At the PBE level, AlGa<sub>2</sub>InAs<sub>4</sub> (Cm) shows an elastic Debye temperature θ<sub>D</sub> of 304.5 K.
At the MACE-MPA-0 (machine-learned potential) level, RbH<sub>2</sub>ZnOI<sub>3</sub> (Cc) shows an elastic Debye temperature θ<sub>D</sub> of 93.82 K.
According to PBEsol, HfMgAs<sub>2</sub> (I-42d) has an elastic Debye temperature θ<sub>D</sub> of 157.6 K.
At the PBEsol level, SnSi<sub>3</sub>CGe<sub>3</sub> (Cm) shows an elastic Debye temperature θ<sub>D</sub> of 435.1 K.
According to PBEsol, GaBNP (Pmn2<sub>1</sub>) has an elastic Debye temperature θ<sub>D</sub> of 760.8 K.
According to PET-OMAD-S (machine-learned potential), Ru3Ir (Pm-3m) has an elastic Debye temperature θ<sub>D</sub> of 542.5 K.
According to MACE-MPA-0 (machine-learned potential), AlGa<sub>2</sub>AsSb<sub>2</sub> (Imm2) has an elastic Debye temperature θ<sub>D</sub> of 258.9 K.
At the MACE-MPA-0 (machine-learned potential) level, HfTaSi4 (C2/m) shows an elastic Debye temperature θ<sub>D</sub> of 469.0 K.
At the PET-MAD-S 1.6 (machine-learned potential) level, BiVLiNaO<sub>6</sub> (R3) shows an elastic Debye temperature θ<sub>D</sub> of 369.6 K.
According to rigid-ion Morse (force field), SnSi<sub>3</sub>O<sub>8</sub> (P2) (remark: doubtful: it relaxed to a cell whose proportions differ from the given one's by over 8%) has an elastic Debye temperature θ<sub>D</sub> of 548.5 K.
According to EAM (force field), CoNi3Pd4 (R-3m) has an elastic Debye temperature θ<sub>D</sub> of 319.4 K.
According to PBEsol, RuGeO<sub>4</sub> (Cmmm) has an elastic Debye temperature θ<sub>D</sub> of 634.7 K.